DFT results

compound; space group; case; method; remark; result
exchange reaction MoO2Br2(g) + TiCl4(g) → MoO2BrCl(g) + TiBrCl3(g); -; -; PBE0-D3(BJ)//ωB97X-D3(BJ); "not checked against measurements; a lower saddle may exist"; transition-state enthalpy at 298 K (relative to the separated reactants, singlet path, step 2 of 2) 24.1 kJ/mol
homogeneous gas reaction Zn(CH3)2 + NH2 → Zn(CH2)(CH3) + NH3 (abstraction route); -; -; ωB97M-V//ωB97X-D3(BJ); -; "reaction enthalpy at 298 K -27.8 kJ/mol; Gibbs energy of reaction at 100 °C and 1 bar -29.9 kJ/mol; Gibbs energy of reaction at 200 °C and 1 bar -30.5 kJ/mol; Gibbs energy of reaction at 300 °C and 1 bar -31.1 kJ/mol; Gibbs energy of reaction at 400 °C and 1 bar -31.7 kJ/mol"
monoclinic HfO2; P21/c, monoclinic; nearest-neighbor La_Hf–La_Hf pair, charge -1, spin 1/2, about C1 symmetry, nucleus: O with 2 Hf at 2.15 to 2.16 Å and 1 La at 2.54 Å, with the most spin; HSE; this charge is never the stable one; net p spin on the atom (in its PAW sphere) 0.658 electrons
(101)-oriented alpha-cristobalite SiO2 with 4.9 Q3 Si-OH surface sites per nm²; -; band of the O-H stretch of weakly hydrogen-bonded OH bonded to Hf and Si (one mode per cell) at the reacting site after the step O-HfCl3* + H2Se → O-HfCl2(SeH)* + HCl (earlier: HfCl4 binds at O-H and loses Cl as HCl), 1.6 nm² cell; GGA-PBEsol; "not checked against measurements; the product may have lower forms"; infrared intensity (per cell, field normal to the surface) 7.0 km/mol
Mo; Im-3m, cubic; germanium impurity atom on the (110) facet, unreconstructed, with the step along [1-11], on the vicinal (5 4 -1) surface with terraces 11.5 Å wide, one Ge per 8.1 Å of step, relative to Ge in place of a top-layer Mo atom in the terrace's middle; r2SCAN+rVV10 on rescaled PBEsol geometries; not checked against measurements; "site energy (in place of a step-edge Mo atom) -0.36 eV; site energy (in place of a top-layer Mo atom at the step's foot) 1.07 eV; site energy (attached to the step as an adatom, with the extra Mo atom at the bulk's energy) -0.07 eV; site energy (as an adatom on the terrace, with the extra Mo atom at the bulk's energy) 0.66 eV"
C1 Ti1; Fm-3m, cubic; O_i, O takes a site of C and pushes that atom out, under 1 bar each of H2O and H2, if no compound forms; PBEsol on rescaled r2SCAN geometries; not checked against measurements; "log10 of the solubility in O atoms per host atom (100 °C) -17.2; log10 of the solubility in O atoms per host atom (400 °C) -10.1; log10 of the solubility in O atoms per host atom (800 °C) -6.7"
ligand detachment from adsorbed Ir(cyclo[C(CHCH3)CHCHCHCH])(cod) to form Ir(cod)* and cyclo[C(CHCH3)CHCHCHCH]* on Ir(211); -; cod: 1,5-cyclooctadiene; r2SCAN+rVV10//rev-vdW-DF2; "this method puts whole depositions too far uphill; an adsorbate's ring lies on the surface, and has nearly left its metal"; reaction energy (each species adsorbed separately) -1.21 eV
TaBr5* on TaSi2(10-12) (Si-terminated) with 7.9 Cl per nm² pre-adsorbed; -; 1.53 nm² cell; r2SCAN+rVV10//rev-vdW-DF2; "the same calculation in rev-vdW-DF2 missed its lab check on clean surfaces; the surface itself rearranges; the layer rearranges into a lower form than its reference; may include a further rebuilding of the surface"; adsorption energy (negative if bound) -0.52 eV